## 4H-carborundum, mercury substituting for silicon, 4H, charge state +1, S = 3/2, hexagonal Si site, approximately C_3v symmetry
r2SCAN on HSE06 geometries results
sum of C atomic spin populations: 2.57 electrons
sum of Hg atomic spin populations: 0.29 electrons
sum of Si atomic spin populations: 0.14 electrons

## diamond (carbon), sulfur-vacancy complex, charge state -1, total spin 1/2, approximate point group D3d (-3m)
DD-PBE0 on HSE06 geometries results
sum of C atomic spin populations: 0.83 electrons
sum of S atomic spin populations: 0.17 electrons

## β-trisilicon tetranitride (space group P6_3/m), carbon substituting for nitrogen adjacent to antisite silicon on the nitrogen sublattice, -1 charge state, spin-1/2, at N sites with 3 and 3 Si neighbors at average distances of 1.73 and 1.73 Å respectively, near-C1 symmetry
HSE06 results
remark: this charge is never the stable one
sum of C atomic spin populations: 0.08 electrons
sum of N atomic spin populations: 0.27 electrons
sum of Si atomic spin populations: 0.64 electrons

## ferroelectric orthorhombic hafnium(IV) oxide, carbon substituting for oxygen adjacent to scandium substituting for hafnium, 0 charge state, spin-1/2, at the O site with 3 Hf neighbors at an average distance of 2.10 Å, near-C1 symmetry
PBEsol on HSE06 geometries results
remark: this charge is never the stable one; the electron may be partly the host's own
sum of C atomic spin populations: 0.56 electrons
sum of Hf atomic spin populations: 0.15 electrons
sum of O atomic spin populations: 0.28 electrons
sum of Sc atomic spin populations: 0.01 electrons